DFT results

YZrB4 (P6/mmm) | r2SCAN | formation enthalpy -0.85 eV/atom
La3ZnGe3 (Imm2), (001) surface | r2SCAN | γ_surf 0.63 J/m^2
LaGaTe2 (P21/m) | a photodiode's simulation (drift-diffusion, with HSE06's gap and carriers and r2SCAN+rVV10's spectrum) (remark: for evenly absorbed light, since the calculation absorbs none) | photodiode 3 dB bandwidth 16.49 GHz | J_sat 13594.7 A/cm²
ZnTiNb2O8 (C2/c) | r2SCAN | electronic dielectric permittivity ε_el (r2SCAN meta-GGA) 5.64